Computed values

Compound & Method & Remark & Valence band lineup (bottom layer measured from the top layer) [eV] \\
\hline
vertical germanium monohydride/In2Se3-tet heterostructure of monolayers & r2SCAN+rVV10 with HSE06 band edges & this method failed a lab check: barrier for holes & -0.381 \\
vertical MoSi2N4/hafnium triselenide heterostructure of monolayers & r2SCAN+rVV10 with HSE06 band edges & this method failed a lab check: barrier for holes & 0.311 \\
vertical Sb2Te2Se/bismuth triiodide heterostructure of monolayers & r2SCAN+rVV10 with HSE06 band edges & this method failed a lab check: barrier for holes & -1.596 \\
PbFI on TiNBr & r2SCAN+rVV10 with HSE06 band edges & this method failed a lab check: barrier for holes & -0.023 \\
vertical PtSeS/palladium disulfide heterostructure of monolayers & r2SCAN+rVV10 with HSE06 band edges & this method failed a lab check: barrier for holes & 0.381 \\
vertical tin diselenide/germanium monohydride heterostructure of monolayers & r2SCAN+rVV10 with HSE06 band edges & unreliable, as it has next to no gap; this method failed a lab check: barrier for holes & 1.064 \\
MoTeS on WSe2 & r2SCAN+rVV10 with HSE06 band edges & this method failed a lab check: barrier for holes & 0.946 \\
SiH on antimonene & r2SCAN+rVV10 with HSE06 band edges & this method failed a lab check: barrier for holes & 0.700 \\